Calculated properties

* unsupported (001) nanosheet comprising 6 cationic layers of m-HfO2 (P21/c), 2×1 cell, bare, doped with 2 Lu for Hf and 1 O vacancy per 53 Å² cell, dopants in the outermost cation layer: one-shot HSE06 on r2SCAN+rVV10 orbitals and geometries (remark: the same calculation in r2SCAN+rVV10 missed its lab check) Lu segregation energy from the middle of the slab, negative values favourable -0.745 eV per Lu